Calculated properties

Q: What does the learned potential PET-OMATPES, at its own relaxed structure and not DFT's give for GdZn3O4 (space group P-1)?
A: The mean atomic volume of the MLFF-optimized structure is 13.41 Å3/atom, the ML-potential energy of formation for structures optimised with the same potential is -2.077 eV/atom and the MLIP energy above competing phases (MLIP-relaxed structures) is 105 meV/atom.